Simulation summary

Within harmonic transition-state theory on r2SCAN+rVV10//rev-vdW-DF2, N2H4* + F* → NH2NH* + HF* over Rh(111) at an F precoverage of 9.9 per nm² (1.01 nm² surface supercell) (remark: the same calculation in rev-vdW-DF2 missed its lab check on clean surfaces' barriers; an adsorbed state may be short-lived; the slab's lower magnetic state isn't used) is found to have a log10 of the reverse reaction rate per site in s⁻¹ at unit coverages and 300 °C of 5.9. Within harmonic transition-state theory on RPBE//rev-vdW-DF2, dissociation of I from adsorbed SiI3OC(CH3)(CHC(CH3)(O)), leaving SiI2OC(CH3)(CHC(CH3)(O))* with I* also adsorbed, on the Co/Si-terminated (110) facet of CoSi2 (remark: the saddle has no imaginary mode on a rigid slab) is found to have a log10 of the reverse reaction rate per site in s⁻¹ at unit coverages and 300 °C of -3.8 and a log10 of the reactive sticking probability at 300 °C of -13.4. the splitting of surface-bound SiH2I2 into adsorbed SiHI2 and one hydrogen adatom on the silicon-terminated (111) face of NiSi2 precovered with 8.7 chlorine atoms per square nanometer (1.15 nm² surface supercell) was studied in harmonic transition-state theory on RPBE//rev-vdW-DF2 (remark: the surface itself rearranges; an adsorbed state may be short-lived; the layer rearranges into a higher form than its reference, and a lower one may exist), where its log10 of the reverse reaction rate per site in s⁻¹ at unit coverages and 300 °C equals 2.4. the reaction H2* → 2 H* on Si-terminated tetragonal WSi2(112) precovered with 12.1 O per nm² (1.24 nm² cell) was studied in harmonic transition-state theory on RPBE//rev-vdW-DF2 (remark: the surface itself rearranges; the layer rearranges into a higher form than its reference, and a lower one may exist; the barrier may be too high, as the path starts above the reactants' lowest state; may include a further rebuilding of the surface; the products may have a lower form, or attract), where its log10 of the reverse reaction rate per site in s⁻¹ at unit coverages and 300 °C equals 4.3. the reaction Ir(cod)(Cp)* → Ir(Cp)* + cod* on Ir(211) (cod: 1,5-cyclooctadiene) was studied in harmonic transition-state theory on optB88-vdW//rev-vdW-DF2 (remark: the same calculation in rev-vdW-DF2 missed its lab check on barriers; the barrier may be far too high, as the path may not begin at the reactant's lowest pose; only an estimate, as no saddle converged), where its log10 of the reverse reaction rate per site in s⁻¹ at unit coverages and 300 °C equals -39.2 and its log10 of the reactive sticking probability at 300 °C equals -8.8. bromine transfer from adsorbed SiBr3N(CH3)2 to the Si-terminated HfSi(210) surface (b < c < a setting) to form adsorbed SiBr2N(CH3)2 was studied in harmonic transition-state theory on RPBE//rev-vdW-DF2 (remark: a bond is so stretched that an adsorbate may be little more than its pieces; the saddle is mainly another motion than the bond's breaking), where its log10 of the reverse reaction rate per site in s⁻¹ at unit coverages and 300 °C equals -1.8. the splitting of surface-bound Si3H8 into adsorbed SiH3SiHSiH3 and one hydrogen adatom on the silicon-terminated (110) face of Mo3Si precovered with 7.4 bromine atoms per square nanometer (1.35 nm² surface supercell) was studied in harmonic transition-state theory on rev-vdW-DF2 (remark: this method missed its lab check on clean surfaces' barriers; the layer rearranges into a higher form than its reference, and a lower one may exist; the saddle has no imaginary mode on a rigid slab), where its log10 of the reverse reaction rate per site in s⁻¹ at unit coverages and 300 °C equals 9.4. Within harmonic transition-state theory on r2SCAN+rVV10//rev-vdW-DF2, the reaction Mo((CH3)3CN)2(N(CH3)2)* → Mo((CH3)3CN)(N(CH3)2)* + (CH3)3CN* on Si-terminated Mo5Si3(110) (remark: the same calculation in rev-vdW-DF2 missed its lab check on barriers; a ligand is bound by another atom than usual) is found to have a log10 of the reverse reaction rate per site in s⁻¹ at unit coverages and 300 °C of -2.4. Within harmonic transition-state theory on RPBE//rev-vdW-DF2, the reaction NiCp(NO)* + H* → Ni(NO)* + CpH* on Ni(111) (remark: a ligand is bound by another atom than usual; the path's real top is probably higher; only an estimate, as no saddle converged) is found to have a log10 of the reverse reaction rate per site in s⁻¹ at unit coverages and 300 °C of 6.5. Within harmonic transition-state theory on RPBE//rev-vdW-DF2, the reaction H2* → 2 H* on Ni-terminated δ-Ni2Si(100) (axes b < a < c) precovered with 13.4 Si per nm² (1.05 nm² surface supercell) (remark: the surface itself rearranges) is found to have a log10 of the reverse reaction rate per site in s⁻¹ at unit coverages and 300 °C of -4.3. Within harmonic transition-state theory on RPBE//rev-vdW-DF2, the reaction AlH2(acac)* → AlH2* + acac* on Al-terminated NiAl(100) (acac: acetylacetonate) is found to have a log10 of the reverse reaction rate per site in s⁻¹ at unit coverages and 300 °C of 7.4 and a log10 of the reactive sticking probability at 300 °C of 0.0. Within harmonic transition-state theory on RPBE//rev-vdW-DF2, the reaction CH3CH2OH* + F* → CH3CH2O* + HF* on the Pt(111) surface is found to have a log10 of the reverse reaction rate per site in s⁻¹ at unit coverages and 300 °C of 11.1. Within harmonic transition-state theory on rev-vdW-DF2, Cl loss from cyclo[CH(SiCl2)CHCHCHCH]* to the surface, giving cyclo[CH(SiCl)CHCHCHCH]* + Cl*, on Si/Ti-terminated Ti5Si3(0001) (remark: this method missed its lab check on barriers; the program warned about an electronic state; the path may rise further; only an estimate, as no saddle converged) is found to have a log10 of the reverse reaction rate per site in s⁻¹ at unit coverages and 300 °C of 4.0. the reaction Ru(chd)(CO)* → Ru(chd)* + CO* on Ru/Si-terminated CsCl-type RuSi(110) precovered with 14.4 Si per nm² (0.97 nm² cell, chd: 1,3-cyclohexadiene) was studied in harmonic transition-state theory on optB88-vdW//rev-vdW-DF2 (remark: the same calculation in rev-vdW-DF2 missed its lab check on clean surfaces' barriers; the surface itself rearranges; an adsorbed state may be short-lived; the saddle has no imaginary mode on a rigid slab), where its log10 of the reverse reaction rate per site in s⁻¹ at unit coverages and 300 °C equals 3.6. Within harmonic transition-state theory on optB88-vdW//rev-vdW-DF2, the reaction Ru(CH3C(O)CHC(CH2)O)(acac)(CO)2* → Ru(acac)(CO)2* + CH3C(O)CHC(CH2)O* on Ru(0001) (acac: acetylacetonate) (remark: the same calculation in rev-vdW-DF2 missed its lab check on barriers; a ligand is bound by another atom than usual; the barrier may be far too high, as the top wasn't joined to the reactant; no saddle, as the path falls straight to the products) is found to have a log10 of the reverse reaction rate per site in s⁻¹ at unit coverages and 300 °C of 5.2. SiH2Cl2(ads) → SiHCl2(ads) + H(ads) on Si-terminated IrSi(011), axes b < a < c, at an Si precoverage of 7.6 nm⁻² (1.57 nm² surface supercell) was studied in harmonic transition-state theory on RPBE//rev-vdW-DF2 (remark: a pose with a barely broken bond is lower; an adsorbed state may be short-lived), where its log10 of the reverse reaction rate per site in s⁻¹ at unit coverages and 300 °C equals 2.4.